Nb₅Si₃ in I4/mcm, #140 (at 600 K) was studied in r2SCAN (remark: metallic, and in good metals electrons carry most of the heat; by r2SCAN, their part is 29 W/(m K) at 300 K; the lattice part leaves out scattering by electrons, so may be too high), where its lattice thermal conductivity equals 6.2 W/m-K, its lattice thermal conductivity without isotope scattering equals 6.2 W/m-K, its phonon thermal conductivity κph in grains of size 100 nm equals 4.5 W/m-K, its phonon thermal diffusivity Dph equals 2.5 mm²/s, its CV per unit volume equals 2.51 MJ/(m³ K) and its Cv-weighted anharmonic phonon linewidth as % of frequency equals 1.4.